First-principles data

Calculations on ordered Cu3TaSe3.875S0.125 (space group #160) with r2SCANh yield a calculated band gap with SOC of 2.37 eV, a density of 6.16 g cm⁻³ and a decomposition energy (negative if stable) of -1 meV per atom.
With r2SCANh, we obtain for Cu16Si8TeSe16S7 (space group Pm) a calculated band gap with SOC of 1.75 eV, a density of 4.98 g cm⁻³ and a decomposition energy (negative if stable) of 28 meV per atom.
Calculations on Cd7Cu16S8Se24Si8Sn (space group #8) with r2SCANh yield a calculated band gap with SOC of 1.63 eV, a density of 5.16 g cm⁻³ and a decomposition energy (negative if stable) of 17 meV per atom.
Calculations on Be7Cd16MgO24 (space group #6) with r2SCANh yield a calculated band gap with SOC of 1.96 eV, a density of 6.40 g cm⁻³ and a decomposition energy (negative if stable) of 93 meV per atom.